Calculated properties

Within r2SCAN, Ba4Nb2O9 (P63/m, #176) is found to have a modulus of rigidity of 33 GPa and a Young's modulus of elasticity of 88 GPa. MgMnZr2O6 (R3, #146) was studied in r2SCAN, where its modulus of rigidity equals 80 GPa and its Young's modulus of elasticity equals 207 GPa. Within r2SCAN, Sr2ZnSi3 (Imm2) is found to have a modulus of rigidity of 42 GPa and a Young's modulus of elasticity of 101 GPa. ilmenite-type NaMnCl3 was studied in r2SCAN+U, where its modulus of rigidity equals 13 GPa and its Young's modulus of elasticity equals 35 GPa.